Relaxed structures from a DFT study of O on P's site at the In core of the perfect 60° dislocation in InP (F-43m)

They can include metastable forms and reference structures, such as a clean host or a free molecule. Learned potentials proposed many of the starting structures, and made any amorphous part.

The defect in the dipole's cell (In288OP287, charge -1), relaxed in r2SCAN:
576
Lattice="19.6787 -20.5315 -0.9592 23.5939 20.5315 0.4259 0 0 16.707" pbc="T T T"
P 23.936 -3.834 -0.077
In 19.054 -2.963 -0.077
In 26.348 -2.975 -0.079
P 16.712 -3.867 0.036
P 31.568 -3.555 0.038
P 21.714 -7.245 0.118
P 29.089 -7.182 0.112
In 24.12 -6.395 0.078
P 21.524 -17.529 0.226
In 23.979 -16.655 0.211
P 24.142 -14.086 0.227
In 26.587 -13.252 0.224
P 26.645 -10.665 0.182
In 21.782 -9.806 0.198
In 29.08 -9.794 0.197
In 16.908 -6.404 0.208
In 31.515 -6.203 0.153
P 11.415 -0.62 0.236
In 16.816 -16.667 0.285
In 19.351 -13.23 0.271
P 19.383 -10.673 0.266
In 34.207 -2.848 0.306
P 16.957 -14.111 0.354
In 14.625 -9.827 0.411
P 14.551 -7.299 0.416
In 12.056 -3.074 0.456
P 12.245 -10.682 0.556
P 42.138 -0.458 0.604
P 34.975 -0.359 0.61
In 37.462 0.459 0.636
In 9.823 -6.609 0.65
P 7.41 -7.333 0.775
P 9.797 -4.12 0.806
P 38.011 2.979 0.796
In 5.346 -2.937 0.94
In 35.858 7.335 0.922
In 33.455 4.094 0.992
P 33.444 6.598 1.034
P 6.023 -0.448 1.149
In 1.313 0.471 1.119
P 31.106 3.2 1.126
In 31.022 10.681 1.119
In 8.559 0.388 1.166
P 9.211 2.902 1.193
P 11.777 6.262 1.244
In 28.672 7.355 1.187
P 14.207 9.843 1.232
P 28.622 9.88 1.219
P 16.691 13.327 1.248
In 11.796 3.615 1.271
P 26.323 6.421 1.308
In 14.192 7.226 1.304
P 21.487 9.822 1.334
In 16.632 10.73 1.284
In 23.888 10.695 1.309
P 23.945 13.254 1.347
In 19.148 14.127 1.344
In 26.341 14.15 1.306
P 16.866 2.964 1.432
In 26.466 3.874 1.362
P 19.122 6.4 1.369
In 21.529 7.259 1.364
P 19.357 16.691 1.392
P 26.532 16.702 1.402
In 21.825 17.559 1.429
P 14.924 -0.545 1.462
P 24.121 2.963 1.462
In 19.275 3.833 1.461
In 17.269 0.413 1.62
P 22.186 -0.452 1.7
P 29.342 -0.413 1.704
In 24.561 0.429 1.674
P 20.283 -3.84 2.031
P 27.684 -3.796 2.041
In 22.666 -2.981 1.985
In 15.498 -2.994 2.106
In 30.132 -2.891 2.078
In 31.425 0.877 2.079
P 25.375 -7.237 2.177
In 20.489 -6.391 2.199
In 27.799 -6.373 2.185
In 20.356 -16.654 2.316
In 22.943 -13.227 2.315
P 22.993 -10.661 2.287
P 30.278 -10.718 2.3
In 25.415 -9.811 2.263
P 18.11 -7.266 2.295
P 32.725 -7.15 2.269
P 17.938 -17.561 2.366
P 20.526 -14.095 2.354
In 18.191 -9.813 2.358
In 35.194 -6.357 2.405
P 35.37 -3.776 2.431
In 15.808 -13.224 2.452
P 15.809 -10.685 2.484
In 13.358 -6.466 2.518
P 13.218 -3.946 2.523
In 37.889 -2.977 2.547
In 11.048 -9.894 2.661
P 11.012 -7.387 2.724
P 38.551 -0.471 2.717
In 41.001 0.443 2.69
In 34.069 0.693 2.807
In 6.285 -6.452 2.887
In 8.765 -3.172 2.924
In 36.96 3.934 2.9
P 6.366 -3.913 3.01
P 34.571 3.172 3.043
P 37.017 6.462 2.985
In 32.262 7.383 3.142
P 2.426 -0.424 3.211
In 4.9 0.463 3.235
In 29.925 4.064 3.213
P 32.22 9.895 3.201
P 9.514 -0.728 3.286
P 5.476 2.993 3.259
In 7.987 3.799 3.278
P 8.105 6.385 3.277
P 29.87 6.571 3.274
In 10.571 7.194 3.32
In 27.453 10.718 3.326
In 13.004 10.76 3.307
In 13.554 0.263 3.425
P 13.141 2.847 3.381
P 15.455 6.38 3.408
In 17.874 7.259 3.438
In 25.129 7.278 3.403
P 17.851 9.841 3.38
P 25.072 9.83 3.393
In 20.275 10.687 3.416
P 20.344 13.255 3.431
P 27.478 13.259 3.383
In 22.765 14.124 3.438
P 27.657 3.011 3.463
In 15.559 3.791 3.487
In 22.915 3.842 3.543
P 22.746 6.399 3.457
P 22.981 16.683 3.514
In 25.407 17.593 3.497
P 20.53 2.973 3.568
P 18.555 -0.448 3.748
P 25.762 -0.472 3.814
In 20.934 0.43 3.757
In 28.082 0.493 3.751
P 23.935 -3.843 4.097
In 19.05 -2.967 4.098
In 26.35 -2.99 4.096
P 16.709 -3.873 4.211
P 31.571 -3.568 4.235
P 21.71 -7.251 4.293
P 29.088 -7.188 4.292
In 24.117 -6.403 4.253
In 31.518 -6.221 4.339
P 21.505 -17.532 4.403
In 23.965 -16.658 4.387
P 24.135 -14.09 4.403
In 26.582 -13.255 4.401
In 19.344 -13.236 4.448
P 19.378 -10.679 4.442
P 26.641 -10.668 4.359
In 21.777 -9.812 4.374
In 29.078 -9.8 4.377
In 16.905 -6.411 4.383
P 11.414 -0.621 4.413
In 16.808 -16.675 4.466
P 16.95 -14.119 4.529
In 34.198 -2.887 4.536
In 14.621 -9.841 4.585
P 14.549 -7.311 4.59
In 12.054 -3.075 4.634
P 12.243 -10.708 4.728
In 9.819 -6.611 4.831
P 42.095 -0.451 4.792
In 37.461 0.44 4.818
P 35.001 -0.418 4.866
P 7.41 -7.344 4.961
P 9.796 -4.122 4.984
P 38.007 2.961 4.972
In 5.34 -2.936 5.113
In 35.86 7.305 5.091
In 33.458 4.054 5.162
P 33.447 6.563 5.208
P 6.022 -0.449 5.328
In 8.557 0.388 5.343
In 1.283 0.469 5.3
P 31.096 3.187 5.282
In 31.024 10.666 5.317
P 9.211 2.9 5.37
In 11.796 3.611 5.448
P 11.775 6.258 5.42
In 28.679 7.335 5.393
P 14.207 9.832 5.409
P 28.624 9.863 5.407
P 19.117 6.4 5.536
P 26.323 6.417 5.493
In 14.19 7.217 5.48
In 21.523 7.26 5.537
P 21.48 9.825 5.505
In 16.641 10.69 5.473
In 23.881 10.697 5.483
P 16.713 13.275 5.461
P 23.939 13.256 5.519
In 19.159 14.111 5.531
In 26.335 14.154 5.479
P 14.924 -0.55 5.637
P 16.864 2.961 5.607
P 24.127 2.962 5.647
In 19.272 3.832 5.634
In 26.476 3.871 5.558
P 19.377 16.676 5.602
P 26.525 16.704 5.575
In 21.836 17.557 5.617
In 17.268 0.409 5.794
P 22.174 -0.456 5.886
P 29.316 -0.433 5.874
In 24.546 0.427 5.88
P 20.277 -3.845 6.205
P 27.674 -3.807 6.22
In 22.66 -2.985 6.157
In 31.429 0.829 6.153
In 15.497 -3 6.282
In 30.123 -2.906 6.273
In 25.409 -9.819 6.44
P 25.368 -7.245 6.353
In 20.484 -6.396 6.374
In 27.793 -6.383 6.364
In 20.338 -16.66 6.497
P 20.517 -14.101 6.533
In 22.934 -13.233 6.492
P 22.987 -10.667 6.464
P 30.275 -10.726 6.478
In 18.185 -9.819 6.534
P 18.105 -7.271 6.471
P 32.723 -7.166 6.452
P 17.916 -17.567 6.554
In 15.8 -13.234 6.629
In 35.194 -6.384 6.598
P 35.372 -3.808 6.637
P 15.804 -10.693 6.66
In 13.355 -6.476 6.692
P 13.217 -3.954 6.698
In 37.88 -2.98 6.741
In 11.045 -9.912 6.832
P 11.01 -7.403 6.898
P 38.487 -0.464 6.942
In 40.952 0.439 6.89
In 34.024 0.663 7.017
In 6.279 -6.442 7.059
In 8.763 -3.17 7.1
In 36.953 3.914 7.079
P 6.363 -3.907 7.183
P 34.568 3.136 7.22
P 37.011 6.445 7.163
In 32.286 7.316 7.344
P 2.413 -0.424 7.386
In 4.89 0.461 7.41
P 5.471 2.99 7.431
In 29.968 3.994 7.431
P 32.227 9.841 7.385
P 9.516 -0.728 7.462
In 7.984 3.796 7.453
P 8.102 6.381 7.453
P 29.888 6.514 7.466
In 10.568 7.187 7.496
In 13.003 10.746 7.485
In 27.442 10.727 7.496
In 13.556 0.26 7.601
P 13.14 2.843 7.557
P 15.454 6.372 7.584
P 22.737 6.4 7.631
In 17.878 7.239 7.618
In 25.119 7.278 7.58
P 17.86 9.814 7.565
P 25.064 9.83 7.566
In 20.277 10.68 7.597
P 20.35 13.248 7.62
P 27.473 13.265 7.555
In 22.768 14.122 7.618
P 20.525 2.974 7.745
P 27.674 2.994 7.652
In 15.558 3.785 7.664
In 22.91 3.843 7.721
P 22.987 16.68 7.7
In 25.41 17.591 7.678
P 18.547 -0.451 7.927
In 20.923 0.43 7.938
P 25.788 -0.465 8
In 28.128 0.481 7.964
P 23.919 -3.847 8.269
In 19.05 -2.97 8.275
In 26.33 -2.992 8.266
In 24.109 -6.407 8.428
P 16.708 -3.876 8.388
P 31.563 -3.586 8.414
P 26.638 -10.674 8.535
P 21.704 -7.255 8.469
P 29.082 -7.198 8.468
In 31.51 -6.227 8.517
P 21.506 -17.536 8.574
In 23.965 -16.661 8.561
P 24.134 -14.093 8.578
In 26.58 -13.26 8.577
In 19.336 -13.241 8.627
P 19.372 -10.684 8.619
In 21.772 -9.816 8.551
In 29.074 -9.807 8.554
In 16.902 -6.415 8.559
P 11.416 -0.624 8.588
In 16.78 -16.683 8.654
P 16.941 -14.126 8.708
In 34.212 -2.891 8.736
In 14.616 -9.848 8.761
P 14.546 -7.317 8.766
In 12.055 -3.078 8.808
P 12.238 -10.719 8.902
In 9.82 -6.612 9.002
P 42.082 -0.452 8.972
In 37.325 0.448 9.032
P 7.407 -7.335 9.127
P 9.796 -4.123 9.158
P 34.82 -0.393 9.168
P 37.972 2.956 9.171
In 5.344 -2.936 9.291
In 35.849 7.294 9.268
In 33.528 3.92 9.42
P 33.468 6.46 9.408
P 6.023 -0.448 9.499
In 8.557 0.386 9.517
In 1.273 0.467 9.478
P 9.209 2.898 9.545
P 31.154 3.09 9.505
In 28.666 7.349 9.544
In 31.019 10.678 9.471
In 11.794 3.607 9.623
P 11.773 6.252 9.596
P 14.207 9.82 9.587
P 28.619 9.875 9.569
P 16.721 13.246 9.641
In 26.479 3.865 9.735
P 19.116 6.397 9.722
P 26.318 6.414 9.663
In 14.189 7.209 9.657
In 21.522 7.257 9.717
P 21.481 9.82 9.686
In 16.645 10.669 9.651
In 23.881 10.696 9.661
P 23.942 13.253 9.698
In 19.156 14.114 9.714
In 26.337 14.151 9.657
P 14.923 -0.549 9.815
P 16.862 2.961 9.786
P 24.126 2.963 9.821
In 19.271 3.831 9.815
P 19.37 16.681 9.796
P 26.531 16.701 9.753
In 21.829 17.554 9.799
In 17.267 0.41 9.974
P 22.174 -0.456 10.061
P 29.422 -0.416 10.053
In 24.545 0.427 10.051
In 22.661 -2.985 10.336
P 20.278 -3.844 10.384
P 27.641 -3.816 10.382
In 30.077 -2.922 10.428
P 25.359 -7.25 10.527
In 27.781 -6.39 10.534
In 15.498 -2.998 10.458
P 22.985 -10.668 10.639
In 25.406 -9.822 10.615
P 18.104 -7.272 10.647
P 32.719 -7.179 10.625
In 20.483 -6.396 10.551
P 17.927 -17.57 10.724
In 20.346 -16.661 10.667
P 20.521 -14.1 10.707
In 22.937 -13.234 10.666
P 30.272 -10.732 10.654
In 18.181 -9.82 10.71
In 31.496 0.871 10.739
In 15.787 -13.243 10.805
P 15.799 -10.699 10.837
In 35.194 -6.4 10.765
P 35.362 -3.851 10.822
In 13.358 -6.472 10.867
P 13.218 -3.951 10.874
In 37.844 -2.98 10.93
In 11.048 -9.902 11.004
P 11.012 -7.394 11.072
P 38.435 -0.442 11.132
In 40.921 0.437 11.06
In 6.282 -6.445 11.234
In 8.766 -3.171 11.275
In 36.872 3.892 11.273
P 36.995 6.43 11.339
P 6.366 -3.909 11.36
P 34.572 2.859 11.465
In 32.274 7.363 11.467
P 32.223 9.879 11.54
P 9.516 -0.728 11.637
P 2.425 -0.427 11.551
In 4.898 0.462 11.583
P 5.473 2.99 11.607
In 7.984 3.795 11.629
In 29.965 4.051 11.564
P 8.101 6.379 11.629
P 29.877 6.56 11.614
P 13.139 2.844 11.735
In 10.567 7.184 11.672
P 25.068 9.831 11.743
In 13 10.741 11.658
In 27.447 10.722 11.672
P 27.477 13.262 11.733
In 34.231 0.132 11.778
In 13.556 0.262 11.779
P 27.692 2.986 11.811
In 15.557 3.788 11.842
P 15.453 6.374 11.765
P 22.741 6.399 11.809
In 17.875 7.244 11.802
In 25.123 7.279 11.753
P 17.856 9.821 11.757
In 20.277 10.677 11.775
P 20.354 13.243 11.795
In 22.771 14.119 11.795
P 20.527 2.975 11.923
In 22.911 3.843 11.896
P 22.993 16.676 11.874
In 25.414 17.59 11.853
P 18.552 -0.447 12.106
In 20.929 0.431 12.117
In 28.129 0.45 12.102
P 25.786 -0.468 12.171
In 26.34 -2.991 12.448
P 23.927 -3.842 12.45
P 31.466 -3.647 12.547
In 19.053 -2.965 12.453
P 21.711 -7.244 12.647
P 29.055 -7.22 12.64
In 24.116 -6.4 12.607
P 16.711 -3.869 12.566
P 21.511 -17.533 12.749
In 23.968 -16.661 12.738
P 26.629 -10.681 12.712
In 21.784 -9.802 12.727
In 29.063 -9.819 12.729
In 16.908 -6.407 12.736
In 31.474 -6.255 12.679
In 33.986 -2.633 12.677
In 16.868 -16.607 12.824
P 24.133 -14.094 12.755
In 26.578 -13.264 12.754
In 19.366 -13.209 12.801
P 19.386 -10.659 12.795
P 11.415 -0.623 12.764
P 16.974 -14.067 12.887
In 14.625 -9.833 12.936
P 14.551 -7.304 12.943
In 12.056 -3.076 12.985
P 12.247 -10.692 13.078
P 42.108 -0.456 13.116
In 9.822 -6.61 13.179
P 7.41 -7.335 13.304
P 9.797 -4.122 13.336
In 37.552 0.652 13.274
P 38.069 3.126 13.353
In 33.497 4.063 13.448
In 35.863 7.324 13.436
In 5.346 -2.935 13.467
O 35.509 0.372 13.509
P 33.457 6.573 13.54
In 1.291 0.468 13.639
In 31.021 10.678 13.646
P 6.026 -0.447 13.676
In 8.56 0.388 13.694
P 9.211 2.901 13.722
P 31.122 3.227 13.651
In 28.676 7.344 13.723
P 28.623 9.872 13.748
In 11.796 3.612 13.801
P 11.775 6.258 13.775
P 26.324 6.417 13.835
In 14.19 7.218 13.836
P 14.206 9.832 13.767
In 16.639 10.693 13.841
In 23.885 10.695 13.838
P 16.715 13.275 13.83
In 26.339 14.152 13.833
In 31.719 0.75 13.915
In 26.484 3.868 13.878
P 19.118 6.399 13.901
In 21.524 7.258 13.893
P 21.484 9.821 13.863
P 23.945 13.253 13.876
In 19.16 14.11 13.884
P 26.532 16.703 13.93
P 14.923 -0.547 13.992
P 16.863 2.963 13.963
P 24.132 2.964 13.993
In 19.271 3.832 13.992
P 19.383 16.672 13.953
In 21.838 17.553 13.97
P 22.185 -0.45 14.239
P 29.472 -0.38 14.206
In 17.267 0.412 14.15
In 24.559 0.43 14.231
In 22.667 -2.978 14.516
P 20.284 -3.836 14.562
P 27.664 -3.797 14.575
In 15.499 -2.996 14.636
In 30.103 -2.888 14.587
P 25.369 -7.239 14.708
In 20.491 -6.386 14.73
In 27.793 -6.374 14.714
In 22.945 -13.226 14.846
P 22.992 -10.66 14.818
P 30.281 -10.716 14.83
In 25.413 -9.813 14.794
P 18.112 -7.257 14.826
P 32.724 -7.137 14.793
P 35.295 -3.631 14.828
P 17.955 -17.555 14.9
In 20.368 -16.651 14.851
P 20.53 -14.091 14.884
In 18.196 -9.802 14.89
In 35.171 -6.245 14.893
In 15.818 -13.201 14.989
P 15.814 -10.665 15.017
In 13.359 -6.469 15.046
In 37.838 -2.949 15.049
P 13.219 -3.948 15.052
In 11.048 -9.9 15.183
In 41.027 0.447 15.229
In 34.248 0.77 15.163
P 11.013 -7.391 15.25
P 38.587 -0.467 15.27
In 6.283 -6.443 15.411
P 6.366 -3.907 15.537
In 8.766 -3.17 15.453
In 36.953 3.993 15.456
P 37.022 6.512 15.526
P 34.563 3.253 15.58
In 32.266 7.362 15.649
P 2.427 -0.423 15.726
In 29.947 4.024 15.743
P 32.223 9.88 15.72
P 9.516 -0.726 15.815
In 4.901 0.462 15.76
P 5.476 2.992 15.784
In 7.988 3.799 15.807
P 8.106 6.385 15.807
P 29.878 6.544 15.801
In 27.449 10.727 15.847
In 13.008 10.771 15.836
P 13.14 2.848 15.913
P 15.455 6.378 15.941
In 10.572 7.195 15.85
In 25.126 7.277 15.926
P 17.86 9.826 15.932
P 25.071 9.83 15.92
P 27.478 13.265 15.91
In 13.555 0.264 15.956
P 27.664 3.013 15.986
In 15.558 3.791 16.02
P 22.743 6.401 15.984
In 17.877 7.248 15.98
In 20.282 10.681 15.952
P 20.354 13.246 15.972
In 22.772 14.12 15.972
In 25.417 17.592 16.031
P 20.529 2.976 16.098
In 22.914 3.845 16.066
P 22.994 16.678 16.05
In 28.186 0.513 16.24
P 18.551 -0.446 16.281
P 25.837 -0.446 16.335
In 20.928 0.432 16.289
